First-principles data

Q: What does r2SCAN ΔSCF on r2SCAN+rVV10 geometries give for a C atom (in C3H9Si; bonded to 3 H and Si; one of 3 alike) of the adsorbed product of the step N-H* + SiMe3(NMe2) → N-SiMe3* + HNMe2 on Si3N4(10-10) (β phase, NH2: 4.5 nm⁻², NH: 4.5 nm⁻²) (coverage 0.76 per nm²) (remark: its lab check passed, but had no case like this; the product may have lower forms)?
A: The C 1s binding energy (referenced to the vacuum level of the adsorbate-free surface, calibrated to one measured line) is 288.63 eV.

Task: estimate the PBEsol ΔSCF on r2SCAN+rVV10 geometries result for a C atom (in C5MoO5; bonded to O and Mo, and to 3 Mo of the surface; one of 3 alike) of the adsorbed product of the step Mo(CO)6 → Mo(CO)5* + CO* on bare Mo(110) slab (coverage 0.89 per nm²) (remark: its lab check passed, but had no case like this; the product may have lower forms).
Answer: C 1s core-electron binding energy (CEBE) from EF on a scale anchored to one measured line 284.83 eV

Task: estimate the PBEsol ΔSCF on r2SCAN+rVV10 geometries result for a C atom (in a molecule with no bond to the surface; bonded to H and 2 C; one of 5 alike) of intact adsorbed SiPh(OMe)3 on OH-terminated amorphous SiO2 (4.1 OH nm⁻²) (coverage 0.69 per nm²) (remark: its lab check passed, but had no case like this; one small patch, and a learned potential made the glass; the surface is metastable, as it has a lower form).
Answer: C 1s binding energy (referenced to the vacuum level of the adsorbate-free surface, calibrated to one measured line) 289.64 eV

Q: What does r2SCAN ΔSCF on r2SCAN+rVV10 geometries give for a C atom (bonded to 3 H and C; one of 3 alike) of intact adsorbed GaEt3 on Si(100)-(2×1), with one OH and one H on each dimer, and every OH on the same side of the row (coverage 0.85 per nm²) (remark: its lab check passed, but had no case like this)?
A: The C 1s binding energy (referenced to the vacuum level of the adsorbate-free surface, calibrated to one measured line) is 288.78 eV.

Task: estimate the HSE06 ΔSCF on r2SCAN+rVV10 geometries result for a C atom (bonded to 2 H, C and In) of gaseous (3-dimethylaminopropyl)dimethylindium (InMe2(dmp)) (isolated molecule) (remark: its lab check passed, but lacked some of these elements).
Answer: C 1s photoelectron peak position on a vacuum-referenced binding-energy scale calibrated with one experimental line 288.83 eV and ΔBE(C 1s) vs. gas-phase CH4 (reference C bonded to 4 H) -2.01 eV

Task: estimate the RPBE ΔSCF on r2SCAN+rVV10 geometries result for a C atom (bonded to 3 F and C) of intact adsorbed CF3COOH on bare CoSi2(111) slab whose topmost trilayer is Si–Co–Si (coverage 0.91 per nm²) (remark: its lab check passed, but had no case like this; at best metastable, as a reacted form is lower).
Answer: C 1s core-electron binding energy (CEBE) from EF on a scale anchored to one measured line 291.67 eV

Task: estimate the HSE06 ΔSCF on r2SCAN+rVV10 geometries result for a C atom (in C8H8O2Ru; bonded to 2 H and 2 C; one of 2 alike) of the adsorbed product of the step Ru(chd)(CO)3 → Ru(chd)(CO)2* + CO (chd = 1,3-cyclohexadiene) on (-111)-oriented monoclinic HfO2 after surface hydroxylation (2.3 × 10¹⁴ terminal and 2.3 × 10¹⁴ bridging OH groups/cm²) (coverage 0.76 per nm²) (remark: its lab check passed, but had no case like this; the product may have lower forms).
Answer: C 1s binding energy (referenced to the vacuum level of the adsorbate-free surface, calibrated to one measured line) 289.73 eV

Q: What does PBEsol ΔSCF on r2SCAN+rVV10 geometries give for a C atom (in C6H6Mo; bonded to H, 2 C and Mo; one of 6 alike) of reacted Mo(C6H6)2 (split into C6H6Mo (on O and Ru) and C6H6 (with no bond to the surface)) on Ru(0001)-p(2×2)-O (θ = 1/4, hcp sites) (coverage 0.99 per nm²) (remark: its lab check passed, but had no case like this; other products may be lower)?
A: The C 1s core-electron binding energy (CEBE) from EF on a scale anchored to one measured line is 284.61 eV.